Formula  Case  Functional  Remark  Result
gas-phase oxidative addition IrCp(CO) + NH3 → IrH(NH2)Cp(CO)  -  ωB97M-V//ωB97X-D3(BJ)  -  Eckart tunnelling factor κ for the highest singlet-path TS at 100 °C 1; Eckart tunnelling factor κ for the highest singlet-path TS at 200 °C 1; Eckart tunnelling factor κ for the highest singlet-path TS at 300 °C 1; Eckart tunnelling factor κ for the highest singlet-path TS at 400 °C 1
clean Ru(0001)  bis(ethylcyclopentadienyl)ruthenium adsorbed on a full inhibitor layer of isopropanol (bound by iPrOH → C3H7O* + ½ H2; 3.8 per nm²), 1.57 nm² cell  r²SCAN+rVV10  -  shortest Ru–H distance between the molecule and an inhibitor (Ru in the molecule, H in the inhibitor) 3.10 Å; z-position of the precursor Ru relative to the top heavy atom of the undisturbed layer 3.5 Å; net Bader charge of the adsorbed molecule 0.01 e
protonolysis reaction TiCl<sub>4</sub> + CH<sub>3</sub>CH(CH<sub>3</sub>)OH → Ti(CH<sub>3</sub>CH(CH<sub>3</sub>)O)Cl<sub>3</sub> + HCl in the gas phase  -  PBE0-D3(BJ)//ωB97X-D3(BJ)  the same calculation in ωB97M-V missed its lab check on transition metals' reaction enthalpies  298 K reaction enthalpy -23.7 kJ/mol
amorphous Ga-Zn-O with Ga:Zn = 5:1  Ga atom (neighbours O at 1.78, 1.85, 1.86 and 1.88 Å; nearest metal Ga at 3.05 Å; 2.3 Å from the defect) at an O vacancy holding two H (charge +1; as unbonded H and H on metal; the missing O was bonded to 3 Ga; nearest metals Ga at 1.7 Å, Ga at 2.1 Å, Ga at 2.5 Å, Ga at 3.0 Å and Ga at 3.4 Å)  LAK on r²SCAN geometries  a learned potential made the glass; this form is never the stable one in HSE06  spin-up minus spin-down s-electron count in the atomic PAW sphere -0.006 electrons; p component of the local spin magnetization in the PAW sphere -0.007 electrons; atomic d spin population ρ<sub>d</sub> within the PAW radius 0.006 electrons